First-principles data

With HSE06, we obtain for Be2GeSiN4 (I-4) a mean atomic volume of 8.7 A^3/atom. With HSE06+D3, we obtain for RaGeAs2 (I-42d) a mean atomic volume of 27.9 A^3/atom.